PBEsol on HSE06 geometries gives the Al<sub>Hf</sub>-N<sub>O</sub> complex in HfZrO<sub>4</sub> (hafnium zirconate) [#7] (polar orthorhombic phase, Hf and Zr in alternate (001) planes, charge +3, spin 1/2, on the O site with 2 Hf and 1 Zr at a mean 2.11 Å, about C1 symmetry, nucleus: Zr with 7 O at 2.09 to 2.28 Å, 3.19 Å from the atom with the most spin) (remark: the isotropic part is numerically unsure by about 3 MHz; the isotropic part lacks core polarization) an a<sub>iso</sub>(⁹¹Zr) of -11.5 MHz.